Crystal  Symmetry  Case  Method  Remark  Result
alpha-Al2O3  R-3c  Ca on Al's site next to interstitial Cu, charge +2, spin 1, about C1 symmetry, nucleus: Ca with 6 O at 2.05 to 2.33 Å, part of the defect, 3.88 Å from the atom with the most spin  r2SCAN on HSE06 geometries  -  quadrupole coupling eQVzz/h of ⁴³Ca -4.48 MHz; net spin on the atom (in its Voronoi cell) 0.002 electrons
bixbyite yttrium(III) oxide  -  calcium incorporated on the yttrium sublattice adjacent to calcium incorporated on the yttrium sublattice, charge -1, spin 1/2, on the Y site with 6 O at a mean 2.28 Å and the Y site with 6 O at a mean 2.28 Å, about C1 symmetry, nucleus: Ca with 6 O at 2.30 to 2.49 Å, part of the defect, 2.49 Å from the atom with the most spin  r2SCAN on HSE06 geometries  this charge is never the stable one  quadrupole coupling eQVzz/h of ⁴³Ca -3.94 MHz; net spin on the atom (in its Voronoi cell) -0.004 electrons
2H-aluminium nitride  -  calcium incorporated on the aluminum sublattice adjacent to zirconium incorporated on the aluminum sublattice, charge +1, spin 1/2, about C1 symmetry, nucleus: Ca with 5 N at 2.16 to 2.76 Å, part of the defect, 2.19 Å from the atom with the most spin  DFT-HSE06  the sign means little, as η is near 1  quadrupole coupling eQVzz/h of ⁴³Ca 2.97 MHz; field-gradient asymmetry η 0.92